* tetragonal Pb3S2Se (#139), +2.4% biaxial strain in the (001) plane: GGA-PBE cell volume per atom 29 Å³ per atom
* tetragonal digallium pentatelluride (#87): r2SCAN+D4 cell volume per atom 32 Å³ per atom
* triclinic GeN4O2Si2Ti (#1), -1.2% uniaxial strain along [010]: MACE-MPA-0 (machine-learned potential) cell volume per atom 13 Å³ per atom
* tetragonal ordered CdSe0.5Te0.5 (#115): BLYP cell volume per atom 35 Å³ per atom